GaAlSb2 (P-4m2), Pb on Ga's site, an ordered alloy by r2SCAN+rVV10 -> unpaired electron count at charge +1 0.0, unpaired electron count at charge 0 1, Pb site-projected magnetic moment inside the PAW augmentation sphere, defect charge 0 0.07 μB
gas-phase ion-pair formation e⁻ + Mg(EtCp)(NH2) → Mg(NH2)⁺ + EtCp⁻ + e⁻ by B2GP-PLYP-D3(BJ)//ωB97X-D3(BJ) (remark: not checked against measurements) -> 0 K thermochemical threshold energy 8.90 eV
Ir atom dissolved interstitially in amorphous La2O3, charge +2, Fermi level at the gap centre, ⟨lowest-energy site⟩ averaged over the simulation cells by r2SCAN (remark: not checked against measurements; a learned potential made the glass; the glass settled further in some cells) -> solution energy referenced to bulk Ir 1.59 eV, E_sol (ref. free Ir atom) -5.52 eV
zinc blende polymorph of ZnO with an anion-site Se fraction of 8.33%, unstrained Zn48O44Se4 supercell by HSE06 on r2SCAN+rVV10 geometries (remark: not checked against measurements) -> valence band top measured from that of the wurtzite phase, using anion alignment 0.40 eV, CBO with respect to the wurtzite phase (anion-aligned, positive if higher than in wurtzite) -0.14 eV
NbF5 + SiCl(CH3)3 → NbClF4 + SiF(CH3)3 (gas-phase ligand exchange) by ωB97M-V//ωB97X-D3(BJ) (remark: not checked against measurements) -> enthalpy of activation at 298 K (singlet pathway, from separated reactants) 35.7 kJ mol⁻¹
(101) face of α-cristobalite (SiO2) bearing 4.9 single silanols (≡Si–OH) per square nanometre, reaction O-SiH2(NEt2)* + N2H4 → O-SiH2(NHNH2)* + HNEt2 (co-reactant's ligand exchange; following O-H* + SiH2(NEt2)2 → O-SiH2(NEt2)* + HNEt2; the grafted Si is bonded to one O of the surface), cell area 1.63 nm² by r2SCAN+rVV10 -> ZPE contribution to E_a (from the adsorbed state) -0.03 eV, vibrational zero-point contribution to the saddle-point energy relative to the reactants at infinite separation 0.07 eV, ZPE correction to the pre-reaction adsorption energy 0.10 eV, ZPE(separated products) − ZPE(separated reactants) 0.06 eV
Langmuir–Hinshelwood step Si2H6* + I* → SiH3SiH2* + HI* on I-precovered (5.2 I per nm²), Si-terminated NbSi2(10-12), supercell area of 1.53 nm² by harmonic transition-state theory on rev-vdW-DF2 (remark: this method missed its lab check on clean surfaces' barriers; the surface itself rearranges; an adsorbed state may be short-lived; the barrier may be too high, as the path starts above the reactants' lowest state; the layer rearranges into a higher form than its reference, and a lower one may exist) -> log10 of the forward rate constant in s⁻¹ at 200 °C, per site at unit coverages -21.2, log10 of the forward rate constant in s⁻¹ at 300 °C, per site at unit coverages -15.4, log10 of the forward rate constant in s⁻¹ at 400 °C, per site at unit coverages -11.3
InAlP2 (P-4m2), Cd on In's site, in the growth that favours it most, with chemical potentials relative to the elements of -0.07 eV for Cd and -0.49 eV for In by r2SCAN with HSE06 band edges (remark: not checked against measurements) -> defect formation energy at the valence band maximum (q = 0) 1.20 eV, defect formation energy at the valence band maximum (q = -1) 1.34 eV, formation energy for E_F in the middle of the band gap 0.21 eV
solid C10H16N2S4Te (SMILES S=C(S[Te]SC(=S)N1CCCC1)N1CCCC1), crystalline molecular solid, P21/c symmetry, primitive-cell Z = 4 by r2SCAN-D4//rev-vdW-DF2 (remark: the same calculation in rev-vdW-DF2 missed its lab check on differences between like compounds) -> electronic energy change on sublimation (no vibrational terms) 160.4 kJ mol⁻¹, estimated sublimation enthalpy ΔH_sub at 298 K (static ΔE_sub − 2RT) 155.4 kJ mol⁻¹, D4 dispersion correction to the static sublimation energy 89.8 kJ mol⁻¹
the reaction Al(CH3CH(CH2)CH3)3* → Al(CH3CH(CH2)CH3)2* + CH3CH(CH2)CH3* on Al-terminated RuAl(100) precovered with 1.2 dmbd per nm², 1.61 nm² cell, dmbd: 2,3-dimethylbutadiene by RPBE//rev-vdW-DF2 (remark: the clean surface was searched harder than the layer; it binds differently on the clean surface) -> ΔΔE_TS (covered − clean, each vs. gas phase) 1.98 eV
α-aluminum(III) oxide (R-3c, No. 167), C(O)-C(O), charge 0, C1 symmetry, local vibrational mode: the only one, mainly a stretch of C-C by RPBE at r2SCAN's lattice (remark: its lab check passed, but had no case like this) -> harm. freq. 1186 1/cm
amorphous InGaZnO4 (cooled at 270 K/ps), O atom (bonded to 2 In and 1 Ga; 3.76 Å from the defect) at an O vacancy with one H 2.7 Å away (charge -1; as H on metal; the missing O was bonded to 1 In, 1 Ga and 1 Zn; the metals nearest to the vacant site are In at 1.3 Å, Ga at 1.6 Å, Zn at 2.7 Å, In at 3.1 Å and Ga at 3.4 Å) by r2SCAN (remark: not checked against measurements; a learned potential made the glass; metals trap two of the electrons, and in HSE06 such forms are almost never as stable as charge +1; without the cell's charged background, about 0.2 eV higher per unit of positive charge; with the core hole its sign may differ) -> initial-state O 1s core-level shift (CLS) from the mean O binding energy in the defect-free film -0.12 eV, initial-state O 1s core-level binding energy shift relative to the same atom in the defect-free structure 0.06 eV
gaseous As(CF3)2, name: bis(trifluoromethyl)arsenic by binary-encounter-Bethe (BEB) theory on G0W0 levels//ωB97X-D3(BJ) (remark: this method missed its lab check) -> total electron ionization (EI) cross-section maximum 13.1 Å²
an α-In2Se3-type monolayer of GaInS2Se (S-Ga-Se-In-S from the bottom), the polar form is the one with its fourfold metal below, in a form with sixfold metals and the middle anion centred (AbCaB), on its own relaxed lattice by r2SCAN (remark: not checked against measurements) -> total-energy difference E − E(polar) 377.21 meV per 5-atom cell
polar orthorhombic (Pca21) ZrO2 with Mg on 6.25% of the cation sites and W on 6.25% of the cation sites, stress-free, one quasi-random Zr28Mg2W2O64 cell by LDA (remark: not checked against measurements) -> lattice constant a 5.199 angstrom, b-axis length 4.992 angstrom, unit-cell dimension along the c axis 5.017 angstrom
the aqueous cleavage of the Si-O bond of Si(CH3)2-O in the ring Si(CH3)2O(SiH2O) (a cluster model of a low-k organosilicate) by HF2⁻, 3 further explicit waters, etchant at 1 mol/L, associative path by ωB97M-V/C-PCM//B3LYP-D4 (remark: this method missed its lab check) -> Gibbs energy of activation at 25 °C taken as the largest increase from the reactants or any preceding minimum 36.1 kJ mol⁻¹, common logarithm of the transition-state theory (TST) rate per bond per second in 1 molar etchant at 25 °C 6.5
thermal ALD, NiCp2/N2O, Ni on Ni(111), doses: 10 Pa for 2 s then 100 Pa for 10 s, with 5 s purges by a mean-field microkinetic model on rev-vdW-DF2 (worse than guessing on published processes) (remark: this model missed its lab check; may miss an oxide, with no Hubbard U; the model has no sink for the precursor's carbon, so any that stays limits growth; self-limited growth) -> net GPC (Ni, 300 °C) 2.0 atoms/nm², net GPC (Ni, 400 °C) 2.5 atoms/nm²
Sr- and Ta-codoped o-Hf0.5Zr0.5O2 (Pca2₁), Sr at 3.12% and Ta at 6.25% of the cation sublattice, σ = 0, Zr15Hf14Ta2SrO64 SQS (one configuration), monodomain, direction 1 = longest axis, direction 3 = +P defined from the fluorite structure by r2SCAN+rVV10 (remark: not checked against measurements) -> elastic stiffness coefficient c44 (Voigt notation) 90 GPa, elastic stiffness coefficient c55 (Voigt notation) 91 GPa, elastic stiffness coefficient c66 (Voigt notation) 129 GPa
β-trisilicon tetranitride (P63/m, No. 176), point defect Re(Si), charge 0, spin 1/2, about Cs symmetry, nucleus: N with 2 Si at 1.70 to 1.72 Å and 1 Re at 1.89 Å, 1.89 Å from the atom with the most spin by r2SCAN on HSE06 geometries (remark: in a test radical the isotropic part was over 25% off the all-electron value) -> ¹⁴N Fermi contact hyperfine constant -1.75 MHz, axial part b of the ¹⁴N hyperfine interaction (A∥ = a_iso + 2b) 0.27 MHz
4H-carborundum (P63mc, No. 186), Cl(C)-N(C), charge-state-specific ground-state geometry by DD-r2SCAN (remark: not checked against measurements) -> charge-state +1 relaxation volume, Fermi level pinned to the valence band edge 12.4 Å^3, Ω_rel for q = +1 with E_F at the conduction-band minimum 12.9 Å^3, gradient of formation energy against tensile biaxial strain, (001) plane, charge +1, p-type limit (E_F at VBM) -378 meV/%, rate of change of the formation energy with uniaxial-stress tensile strain along [100], q = +1, Fermi energy at the valence band edge, lowest value over orientations -278 meV/%, max ∂E_form/∂ε for [100] uniaxial stress, tension positive, maximum taken over orientations, charge state q = +1, ε_F = VBM -74 meV/%
W at the coherent interface of Ir(111) with Ru(0001), one solute atom per 0.77 nm², matched at 1:1 surface cells, rotated by 0°, Ru strained by 0.5% and 0.5% by r2SCAN (remark: not checked against measurements; an idealized interface, with no sites tried inside the Ru; the conductor would break within itself first) -> E_seg^FS, solute from a bulk substitutional site in Ir to the Ir fracture surface (negative = binding) -0.35 eV
non-crystalline Ga-Zn oxide of metal composition Ga:Zn = 2:1, O atom (bonded to 3 Ga at 1.83 to 1.95 Å), defect-free, melt-quenched sample 6 by r2SCAN with semicore states (remark: such values missed their lab check; a learned potential made the glass) -> C_Q (e²qQ/h) of ¹⁷O 5.85 MHz
HBr adsorbed on the TiSi2 (131) facet terminated by silicon and titanium (C54 structure, a axis shortest, c axis longest) by RPBE//rev-vdW-DF2 (remark: the same calculation in rev-vdW-DF2 missed its lab check; some starts fell apart, so it may be short-lived) -> adsorption energy (negative values indicate binding) -0.25 eV
monoclinic HfO2 (P21/c), W on Hf's site next to a vacancy of O, charge 0, spin 1, on the O site with 4 Hf at a mean 2.20 Å, about C1 symmetry, nucleus: W with 6 O at 2.06 to 2.19 Å, part of the defect and with the most spin by PBEsol on HSE06 geometries -> atomic spin population (Voronoi partitioning) 1.425 electrons
amorphous In-Ga-Zn-O (In:Ga:Zn = 1:4:1), In atom (bonded to 5 O at 1.99 to 2.55 Å), defect-free, melt-quenched sample 3 by r2SCAN with semicore states (remark: such values missed their lab check, which had only other elements; a learned potential made the glass) -> quadrupole coupling constant C_Q of ¹¹⁵In -380 MHz
pristine Al(111), Hf atom (bonded to 3 N and 5 C) of intact adsorbed HfCp(NMe2)3, surface coverage 0.91 nm⁻² by r2SCAN ΔSCF on r2SCAN+rVV10 geometries (remark: not checked against measurements; the hole is probably overscreened in this small cell; a charge-transfer final state, so the main line may lie higher; less sure for a transition metal in a compound) -> core-level Hf 4f7/2 binding-energy shift (relative to Hf bonded to 3 N and 5 C in gaseous HfCp(NMe2)3, after adding the adsorbate-free surface's work function) 0.17 eV, final-state (screening) part of the Hf 4f7/2 shift (relative to Hf bonded to 3 N and 5 C in gaseous HfCp(NMe2)3, after adding the adsorbate-free surface's work function) -1.88 eV
zinc-blende indium monophosphide, Be(In)-O(P), charge 0, C3v symmetry, local vibrational mode: the 8th highest of 8, in a phonon gap by r2SCAN (remark: its lab check passed, but had no case like this) -> harm. freq. 224 1/cm, ω_harm (¹⁶O→¹⁸O at defect O) 215 1/cm
bare Ir(111), band of the bend of CH bonded to two C and Ir (mixed with the C-C stretch of CH bonded to two C and Ir; the highest in wavenumber of 5 such; 2 modes per cell) at the reacting site after the step RuCp2 → Ru(C5H5)* + C5H5*, 1.0 nm² cell by PBEsol (remark: such values missed their lab check in r2SCAN+rVV10; the product may have lower forms) -> harmonic vibrational frequency (intensity-weighted average) 1326 1/cm
gas-phase dissociative ionization e⁻ + NiCpF → NiF⁺ + Cp + 2 e⁻ by CCSD(T)//ωB97X-D3(BJ) (remark: not checked against measurements) -> 0 K thermochemical threshold energy 13.26 eV
aqueous equilibrium [La(H2O)9]³⁺ + Br⁻ ⇌ [LaBr(H2O)7]²⁺ + 2 H2O by r2SCAN-D4/SMD//B3LYP-D4 with no outer waters (remark: the same calculation in ωB97M-V/SMD missed its lab check; the method's mean absolute error on like measurements is 10.1 log units) -> lg K for complex formation at 25 °C 0.6
aluminium arsenide (AlAs) (F-43m, No. 216), primary As recoil, E_PKA = 11.9 eV, single run, coordination 4 Al, 144-atom box, 0 K, recoil angle ≈3° to [-1-1-1] and 3° to a PKA-to-neighbor bond vector, impact parameter b = 0.1 Å for Al 2.5 Å ahead by r2SCAN molecular dynamics -> time of maximum potential energy 83.5 fs, distance of the primary knock-on atom (PKA) from its initial position when the potential energy is highest 1.16 angstrom, Al–Al distance of closest approach in the simulation cell 2.54 angstrom, Al–As distance of closest approach in the simulation cell 1.84 angstrom, As–As distance of closest approach in the simulation cell 3.05 angstrom
Ge(100)-(2×1) slab with one SH at the same end of every dimer in a row and one H at the opposite end, adsorbed product of the step S-H* + AlMe3 → S-AlMe2* + CH4, surface coverage 0.78 nm⁻² by r2SCAN on r2SCAN+rVV10 geometries (remark: the product may have lower forms) -> vacuum level (VL) shift due to the adsorbate, referenced to the adsorbate-free surface -0.01 eV